Task: estimate the r²SCAN result for RhLaNaH5 (P4/nmm, no. 129).
Answer: energy separation ΔE to the next valence band 0.00 eV

Q: What does r2SCAN+rVV10 give for DyPm2Cs3Se6 (C2/m, no. 12)?
A: The energy separation ΔE to the next valence band is 0.00 eV.

Q: What does r2SCAN+rVV10 give for ordered Sr2NI0.5Cl0.5 (R-3m, no. 166)?
A: The energy separation ΔE to the next valence band is 0.00 eV.

Task: estimate the r²SCAN result for Cd2BaCs2O4 (C2/m, no. 12).
Answer: energy separation ΔE to the next valence band 0.02 eV

Task: estimate the r²SCAN result for AuCoS2 (R-3m, no. 166).
Answer: energy separation ΔE to the next valence band 0.00 eV

Q: What does r2SCAN+rVV10 give for cubic N2H8TeBr6?
A: The energy separation ΔE to the next valence band is 0.46 eV.

Task: estimate the r²SCAN result for MgNaCsO2 (C2/c, no. 15).
Answer: energy separation ΔE to the next valence band 0.00 eV

Task: estimate the r2SCAN+rVV10 result for UMgBa2S6 (P2_1/c, no. 14).
Answer: energy separation ΔE to the next valence band 0.00 eV

Q: What does r2SCAN+rVV10 give for Ba3AsOCl (P2_1/m, no. 11)?
A: The energy separation ΔE to the next valence band is 0.02 eV.

Task: estimate the r²SCAN result for ScCuPbS3 (Cmcm, no. 63).
Answer: energy separation ΔE to the next valence band 0.01 eV

Q: What does r²SCAN give for InPbNaF6 (P4_2nm, no. 102)?
A: The energy separation ΔE to the next valence band is 0.00 eV.

Task: estimate the r2SCAN+rVV10 result for YSmRb2Se4 (P2/m, no. 10).
Answer: energy separation ΔE to the next valence band 0.00 eV

Task: estimate the r2SCAN+rVV10 result for GaNaCs2P2 (Ibam, no. 72).
Answer: energy separation ΔE to the next valence band 0.03 eV

Task: estimate the r²SCAN result for K2Tm(CO3)(PO4) (P21/m).
Answer: energy separation ΔE to the next valence band 0.00 eV

Q: What does r²SCAN give for Ca2P2O7·2H2O (P-1)?
A: The energy separation ΔE to the next valence band is 0.00 eV.

Task: estimate the r²SCAN result for NbFeRuAl (F-43m).
Answer: energy separation ΔE to the next valence band 0.00 eV